r2SCANh predicts that rhombohedral Cd3HgS2Se2 [#160] has a volume of 27 Å³/atom.
rVV10 predicts that trigonal Hf3Pt2SSe9 [#156] (remark: doubtful: the gap is so narrow that the bands may be crossed or inverted) has a calculated energy gap of 0.1 eV.